{"formula": "FeHI", "sg": "P63/mmc", "xc": "r2SCAN", "remark": "not the ground state", "magnetic moment [μB/atom]": 1.12}
{"formula": "VPt3Se8", "sg": "P2/m", "xc": "PBE", "magnetic moment [μB/atom]": 0.13}
{"formula": "HfTi2VO8", "sg": "Imm2", "xc": "PBEsol", "magnetic moment [μB/atom]": 0.08}
{"formula": "Ag2Mn2OF6", "sg": "Fd-3m", "xc": "r2SCAN", "magnetic moment [μB/atom]": 0.84}
{"formula": "Hf2NbTiO8", "sg": "I-42m", "xc": "r2SCAN", "magnetic moment [μB/atom]": 0.08}
{"formula": "La2TiAl3O9", "sg": "Cmmm", "xc": "PBE", "magnetic moment [μB/atom]": 0.07}
{"formula": "TiWNb2Co8", "sg": "P3m1", "xc": "PBE", "magnetic moment [μB/atom]": 0.15}
{"formula": "Na2ZnFeF7", "sg": "Ima2", "xc": "PBE+U", "magnetic moment [μB/atom]": 0.00}
{"formula": "CrFeAs2", "sg": "P-3m1", "xc": "optB88-vdW", "magnetic moment [μB/atom]": 0.61}
{"formula": "Ba2TiRuO6", "sg": "Amm2", "xc": "WC", "remark": "doubtful", "magnetic moment [μB/atom]": 0.06}
{"formula": "bismuth manganite", "sg": "R3", "xc": "LDA", "remark": "not the ground state", "magnetic moment [μB/atom]": 0.20, "expt.": "BiMnO3 (monoclinic perovskite, C2/c): saturation moment per atom 0.72 μB"}
{"formula": "TaMoCo6", "sg": "P4/mmm", "case": "ε_biax = +4.5% in the (001) plane", "xc": "PBE", "remark": "doubtful", "magnetic moment [μB/atom]": 0.32}
{"formula": "ScMnCo", "sg": "Amm2", "case": "under biaxial strain of +2% in the (100) plane, other dimensions fixed", "xc": "PBE", "remark": "doubtful", "magnetic moment [μB/atom]": 0.53}
{"formula": "B2 FeCo", "sg": "Pm-3m", "xc": "rev-vdW-DF2", "magnetic moment [μB/atom]": 2.24, "expt.": "saturation moment per atom 2.35 μB (CsCl type (B2), atomically ordered)"}
{"formula": "Mn2PI", "sg": "P-6m2", "xc": "PBE", "remark": "not the ground state", "magnetic moment [μB/atom]": 1.92}
{"formula": "Mn2Ni4HgGe", "sg": "R-3m", "xc": "LDA", "magnetic moment [μB/atom]": 0.96}
{"formula": "MnGaSe2I", "sg": "P2/m", "xc": "PBE+U", "magnetic moment [μB/atom]": 0.00}
{"formula": "NiZnTi2O6", "sg": "R3", "xc": "r2SCANh", "magnetic moment [μB/atom]": 0.20}
{"formula": "NiAs-type chromium antimonide", "xc": "LDA", "magnetic moment [μB/atom]": 1.14}
{"formula": "Hf2WVO8", "sg": "C2/m", "xc": "PBE", "magnetic moment [μB/atom]": 0.25}
{"formula": "iron arsenide", "sg": "Fm-3m", "xc": "PBE", "remark": "not the ground state", "magnetic moment [μB/atom]": 1.08}
{"formula": "Cu2Sc3GaO8", "sg": "R-3m", "case": "ε_biax = +3% in the (11-20) plane", "xc": "PBEsol+U", "magnetic moment [μB/atom]": 0.14}
{"formula": "GdYO3", "sg": "P3m1", "xc": "r2SCAN", "magnetic moment [μB/atom]": 1.40}
{"formula": "MnFe4Co5", "sg": "P2/m", "xc": "PBEsol", "remark": "doubtful", "magnetic moment [μB/atom]": 0.88}